Computed values

1. nickel monosilicide (space group Pnma), Ti in solid solution, rich limits set by the pure elements or spontaneous vacancies, ignoring other compounds: PBEsol on r2SCAN geometries (remark: the same calculation in r2SCAN missed its lab check; this route is in doubt) equilibrium E$_{a}$ for Ni-vacancy-assisted diffusion from the ground-state site, Ni-rich 5.87 eV, activation energy for Ni-vacancy-mediated diffusion at equilibrium under Si-rich conditions, referenced to the most stable site 2.83 eV
2. nickel monoaluminide (space group Pm$\bar{3}$m), Sn in solid solution, rich limits set by the pure elements or spontaneous vacancies, ignoring other compounds: RPBE on r2SCAN geometries (remark: the same calculation in r2SCAN missed its lab check; this route is in doubt) equilibrium E$_{a}$ for Ni-vacancy-assisted diffusion from the ground-state site, Ni-rich 5.89 eV, activation energy for Al-vacancy-mediated diffusion at equilibrium under Ni-rich conditions, referenced to the most stable site 2.27 eV, activation energy for Ni-vacancy-mediated diffusion at equilibrium under Al-rich conditions, referenced to the most stable site 2.77 eV, equilibrium E$_{a}$ for Al-vacancy-assisted diffusion from the ground-state site, Al-rich 3.32 eV